Simulation summary

At the HISS level, an O vacancy with added H near the interface of monoclinic HfO2(001) on amorphous SiO2 (0.6 Å into the amorphous SiO2 from interface 1) (remark: one site in one model; a metastable level in HSE06; the passivant doesn't stay bonded at the defect; a nearby site is lower; a lower state of another sort isn't counted; includes a wider rearrangement of the stack; the same calculation in HSE06 missed its lab check) shows a transition level above valence band of monoclinic HfO2 (+3/+2) of 4.82 eV.